Calculated properties

Within r2SCAN+rVV10 on rev-vdW-DF2 geometries, an ordered monolayer of C6H6O (R-OH → RO* + H*, R = phenyl, H* on a surface anion) on bare monoclinic ZrO2(001) substrate (2.48 molecules per square nanometre, with 2 in the computational cell) (remark: this kind of calculation missed its lab check; such changes were mostly too negative; the surface may rebuild to a lower form) is found to have a work function shift relative to the uncoated surface, from the vacuum potential step in the absence of band bending of -0.50 eV. Within RPBE//rev-vdW-DF2, the reaction Mo((CH3)3CN)2(N(CH3)2)2* → Mo((CH3)3CN)2(N(CH3)2)* + N(CH3)2* on Mo(321) precovered with 7.8 H per nm² (1.67 nm² cell) (remark: the barrier may be far too high, as the path may not begin at the reactant's lowest pose; the saddle has no imaginary mode on a rigid slab; the reactant is unbound in this method, so this means little) is found to have an ETS − EIS, with the adsorbed reactant as initial state of 0.75 eV. Within DFT (r2SCAN), an In atom (neighbours O at 2.07, 2.15, 2.19, 2.29 and 2.42 Å; H at 1.91 Å; nearest metal In at 3.22 Å; 1.91 Å from the defect) at an O vacancy holding one H (charge -1; as H on metal; the missing O was bonded to 3 In; nearest metals In at 1.8 Å, In at 2.1 Å, In at 2.4 Å, In at 3.4 Å and In at 3.6 Å) in amorphous In-Zn-O with In:Zn = 5:1 (remark: such values missed their lab check, which had only other elements; a learned potential made the glass; it may ionize in a larger cell; metals trap two of the electrons, and in HSE06 such forms are almost never as stable as charge +1) is found to have a ¹¹⁵In quadrupolar coupling constant C_Q of 235 MHz and an EFG asymmetry parameter η of 0.76. Within DFT (r2SCAN), the 10 non-hydroxyl O atoms (those within 4 Å of the defect) at interstitial H (charge -1; as a hydroxyl; nearest metals Zn at 2.3 Å, In at 2.5 Å, Ga at 2.8 Å, In at 3.0 Å and Zn at 3.2 Å) in a-InGaZnO (In:Ga:Zn = 5:1:6) (remark: not checked against measurements; a learned potential made the glass; it may ionize in a larger cell; metals trap two of the electrons, and in HSE06 such forms are almost never as stable as charge +1; includes a lasting rearrangement of the glass; without the cell's charged background, about 0.2 eV higher per unit of positive charge) is found to have an average defect-induced change in the initial-state O 1s binding energy of the same atoms of -0.15 eV. Within spin-polarized r2SCAN+rVV10 on geometries relaxed without spin, a short-circuited Cr(001)/PbZr0.5Ti0.5O3(001)/Cr(001) capacitor with a tetragonal P4mm film (16 cation planes thick, ending in (Zr,Ti)O2 below and PbO above, ordered alloy, bcc Cr strained to fit the film, abrupt single-domain model, at the top electrode) (remark: the same calculation in r2SCAN+rVV10 missed its lab check; sensitive to spin; carriers spilled into the film in r2SCAN+rVV10, so barriers and fields reflect a pinned band edge, not the interface; electrons in the film probably pin an interface's barrier; includes any change in the interface's bonding) is found to have a Φn(P away from electrode) − Φn(P toward electrode) of 0.08 eV. an extra lanthanum atom in a low-density model of amorphous SiO2 (in charge state +1, mean value across supercells) was studied in HSE06 on r2SCAN geometries (remark: not checked against measurements; the glass is a bond-switching model; a lower path may be missing; charge or spin leaves the guest in some cells), where its energy barrier to migrate 10 Å from the most stable site equals 2.88 eV. The reaction Hf* + 4 F* + Sn(acac)2(g) → Hf vacancy + HfF3(acac)(g) + SnF(acac)(g) at a top Hf atom (originally bonded to 6 F; already out on the surface, 6.3 Å from its lattice site) on surface-fluorinated monoclinic HfO2(-111) (F coverage: 18.3 atoms/nm²) (rebuilt surface, 1.31 nm² simulation cell) was studied in RPBE//r2SCAN+rVV10 (remark: r2SCAN+rVV10 missed its lab check on which materials etch; the surface has many rebuilt forms, and lower ones may exist; the surface is metastable, as it has a lower form), where its overall reaction energy, normalized per atom removed equals 0.39 eV. A C atom (bonded to H and 3 F) of intact adsorbed CHF3 on bare monoclinic HfO2(-111) (coverage 0.76 per nm²) was studied in r2SCAN ΔSCF on r2SCAN+rVV10 geometries (remark: its lab check passed, but had no case like this; less sure, as electrons probably drifted into a level that the hole pulls down), where its C 1s core-level binding energy (CLBE, from the surface's pre-adsorption vacuum level, aligned to one measured peak) equals 297.96 eV. Within rev-vdW-DF2, chlorine loss from adsorbed SiCl3F (SiCl3F* → SiCl2F* + Cl*) on the Si/Ti-terminated C54-TiSi2(131) slab with bulk axes a < b < c (remark: this method missed its lab check) is found to have an ETS − EIS, with the adsorbed reactant as initial state of 0.26 eV and an ETS − E(gas-phase reactant) of -0.50 eV. Pd migration along the hcp Ru (10-11)[1-210] symmetric tilt GB was studied in DFT-PBEsol (remark: the same calculation in r2SCAN missed its lab check), where its vacancy-mediated migration barrier of substitutional Pd on Ru sites along [1-210], as an Pd–vacancy pair equals 2.10 eV and its vacancy-mediated migration barrier of substitutional Pd on Ru sites along [10-1-2], as an Pd–vacancy pair equals 2.75 eV. the homogeneous gas-phase protolytic reaction between Al(C2H5)(NH2)2 and NH3 producing Al(NH2)3 and C2H6 was studied in ωB97X-D3(BJ), where its length of the reacting Al–C bond in the first reactant equals 1.95 angstrom, its Mayer bond order (MBO) of the reactive Al–C bond in the first reactant equals 1.04, its Al partial charge in the first reactant (Hirshfeld scheme) equals 0.57 e, its d(H–N) of the reacting bond in the second reactant equals 1.01 angstrom and its Mayer bond order of the second reactant's reacting hydrogen–nitrogen bond equals 1.00. Na_Ti substitutional defect in amorphous TiB2 (site-averaged) was studied in PBEsol on r2SCAN geometries (remark: not checked against measurements; a learned potential made the glass; some hops end in hardly any well; sites were chosen for an easy hop of the host's atom), where its vacancy exchange barrier with a neighboring Ti vacancy equals 0.58 eV and its vacancy-hop activation energy relative to Ti self-diffusion (migration barrier difference minus binding energy) equals -1.36 eV. Within HSE06 on r2SCAN geometries, an In atom (bonded to 6 O at 2.10 to 2.44 Å) in In2O3 (amorphous) (non-defective cell, melt-quench realization 5) (remark: such values missed their lab check, which had only other elements; a learned potential made the glass) is found to have a ¹¹⁵In quadrupolar coupling constant C_Q of 160 MHz. An ordered monolayer of the carboxylic acid C7HF5O2 (R-COOH → RCOO* + ½ H2, R = pentafluorophenyl) on adsorbate-free Ir(111) surface (3.93 molecules per square nanometre, with 2 in the computational cell) was studied in r2SCAN+rVV10 on rev-vdW-DF2 geometries (remark: not checked against measurements), where its substrate work function before coating equals 5.64 eV. Within r2SCAN+rVV10, the etch step (*Ge)2(*GeH)Ge(OH) + HF(g) + HF(g) → (*Ge)2(*GeH)GeF + HF(g) + H2O(g) (HF replacing OH, with a second HF as the proton's relay) on slab of Ge(100)-(2×1) with one OH and one H bonded to every dimer, OH lining one side of the row and H the other (reacting Ge with initial Ge–O 1.80 Å and Ge–Ge 2.44, 2.45, 2.52 Å, 1.80 Å bond cleaved, 1.28 nm² supercell) (remark: its k-points omit Γ, so the gap may be too wide) is found to have an E_LUMO − E_vac of the slab (after the step, any gaseous product desorbed) of -3.94 eV. Within LAK with a full core hole on r2SCAN geometries, an O atom (neighbours Ga at 1.85 Å (which has 4 O), Ga at 1.87 Å (4 O), In at 2.21 Å (5 O); 2.94 Å from the defect) at an O vacancy (charge 0; the missing O was bonded to 2 In and 1 Ga; nearest metals Ga at 1.8 Å, In at 1.8 Å, In at 2.7 Å, Ga at 2.9 Å and Zn at 3.3 Å) in amorphous InGaZnO4 of low density (5.53 g/cm³) (remark: such values missed their lab check; a learned potential made the glass) is found to have an oxygen K-edge absorption threshold shift ΔE relative to the same atom in the absence of the defect of -0.17 eV and a shift of the intensity-weighted mean energy of the O K-edge absorption vs. the same atom with the defect absent of 0.13 eV. An O atom (bonded to 2 In and 1 Ga; 2.59 Å from the defect) at two interstitial H from a split H2 (charge 0; as one H on metal and a hydroxyl; the metals nearest to either H are In at 1.7 Å, Zn at 2.5 Å, Ga at 2.6 Å, In at 2.6 Å and Ga at 3.0 Å) in a-InGaZnO (In:Ga:Zn = 2:1:1) was studied in LAK on r2SCAN geometries (remark: such values missed their lab check; a learned potential made the glass; the structure isn't a minimum in HSE06), where its oxygen-17 quadrupolar coupling C_Q equals 3.91 MHz. Indium substituting for carbon in trigonal tungsten semicarbide (W2C) [P-31m] (lowest-energy inequivalent site) was studied in PBEsol on r2SCAN geometries (remark: not checked against measurements), where its In impurity formation energy, referenced to bulk In and diamond equals 7.57 eV. Within ωB97M-V/SMD//B3LYP-D4, the attack of aqueous F⁻, accompanied by NH4⁺, on SiGe (modeled by the SiH3-GeH3 cluster) with rupture of the Si–Ge bond (explicit solvation by 3 extra waters, 1 molar etchant in preassociated form, associative channel) (remark: this method missed its lab check) is found to have a Gibbs free energy change from the separated reactants to the product complex at 25 °C of -22.9 kJ/mol. Within r2SCAN on HSE06 geometries, a substitutional palladium impurity in diamond (carbon) (charge -2, spin 1, about C3v symmetry, nucleus: Pd with 12 C at 1.88 to 2.56 Å, part of the defect and with the most spin) (remark: transition-metal guests' couplings missed their lab check; the orbital term is left out, and may be large) is found to have an anisotropic hyperfine parameter b for ¹⁰⁵Pd (A∥ = a + 2b) of 19.2 MHz. Within ωB97M-V/SMD//B3LYP-D4, the aqueous oxidation of the Ge-Si bond of GeH2(SiH3)-SiH3 (a cluster model of SiGe) by H2O2 (no further explicit waters, etchant at 1 mol/L, one-step oxidation) (remark: this method missed its lab check; ωB97M-V's barriers for Ge and SiGe are far above those from measured etch rates) is found to have a Gibbs free energy barrier at 25 °C (largest rise from the reactants or any preceding minimum) of 159.0 kJ/mol, a common logarithm of the transition-state theory (TST) rate per bond per second in 1 molar etchant at 25 °C of -15.1 and a log10 k_Eyring (second order, per bond, k in L mol⁻¹ s⁻¹, dilute limit, 25 °C) of -15.1. H transfer to the surface (SiH3N(CH3)2* → SiH2N(CH3)2* + H*) on the Si-terminated Mo3Si(110) slab with a preadsorbed F layer of 14.8 atoms nm⁻² (supercell area of 1.35 nm²) was studied in rev-vdW-DF2 (remark: this method missed its lab check on clean surfaces' barriers; the surface itself rearranges; counts from the reactant's rearranged layer; the top may be too high, as its layer is in a higher form than the reactant's; may include a further rebuilding of the surface; any barrier to entering the layer is left out; the saddle is mainly another motion than the bond's breaking), where its ETS − E(gas-phase reactant) equals 0.21 eV. Within PBEsol + non-self-consistent spin-orbit coupling on rescaled r2SCAN geometries, a free-standing 0.39 nm thick (111) film of TaC [Fm-3m] (3 atomic layers, both faces Ta-terminated, 300 K, current along [10-1]) (remark: not checked against measurements) is found to have a ballistic conductance per unit width at E − EF = -0.2 eV of 5.71 G₀/nm, a ballistic conductance per unit width at E − EF = -0.1 eV of 4.97 G₀/nm, a ballistic conductance per unit width at E − EF = +0.1 eV of 4.55 G₀/nm and a ballistic conductance per unit width at E − EF = +0.2 eV of 4.23 G₀/nm. An O atom (bonded to 3 Zn; to 1 In and 3 Zn without the defect; 2.14 Å from the defect) at interstitial H (charge -1; as a hydroxyl; nearest metals In at 2.6 Å, Zn at 2.7 Å, In at 2.7 Å, Zn at 2.9 Å and Zn at 2.9 Å) in amorphous In-Zn-O with In:Zn = 1:3 was studied in DFT (r2SCAN) (remark: such values missed their lab check; a learned potential made the glass; it may ionize in a larger cell; metals trap two of the electrons, and in HSE06 such forms are almost never as stable as charge +1; includes a lasting rearrangement of the glass; the sign means little, as η is near 1), where its oxygen-17 quadrupolar coupling C_Q equals -3.09 MHz and its EFG asymmetry parameter η equals 0.91.